DFT results

| Compound | Symmetry | Theory | Average effective mass of holes [m₀] |
|---|---|---|---|
| bismuth sulfoiodide (BiSI) | P4/mmm, no. 123 | r2SCAN+D4, averaged at 300 K | 0.73 |
| PbLuCuS3 | Cmcm | r2SCAN, averaged at 300 K | 1.795 |
| K3HTe | Pm-3m | r2SCAN, averaged at 300 K | 1.51 |
| NaMnBi | Cmcm | r2SCAN+rVV10, averaged at 300 K | 0.50 |